compound; case; theory; remark; ¹⁷O quadrupolar coupling constant C_Q [MHz]; EFG tensor asymmetry
melt-quenched amorphous InGaZnO4 (quench rate 270 K/ps); "O atom (of a hydroxyl; neighbours In at 2.12 Å (which has 5 O), Zn at 2.17 Å (5 O), In at 2.37 Å (6 O); H at 0.973 Å; 0.97 Å from the defect) at interstitial H (charge +1; as a hydroxyl; nearest metals Ga at 2.6 Å, Zn at 2.7 Å, In at 2.7 Å, In at 3.0 Å and In at 3.0 Å)"; LAK on r²SCAN geometries; "such values missed their lab check; a learned potential made the glass; includes a lasting rearrangement of the glass"; -5.69; 0.49